Crystal & Case & Functional & Remark & Site-averaged lanthanum effective coordination number & Mean La bond distance [angstrom] & Average q_Bader(La) [e] & Shortest d(La–H) [angstrom] & Average change in bond vectors far from the dopants [angstrom] \\
\hline
isolated slab with 6 metal-atom layers built from bulk P21/c ZrO2 in the (111) orientation & bare, doped with 1 La for Zr and 1 interstitial H per 49 Å² cell, dopants in the second cation layer & r²SCAN+rVV10 & not checked against measurements & 7.0 & 2.444 & 2.18 & 3.71 & 0.01 \\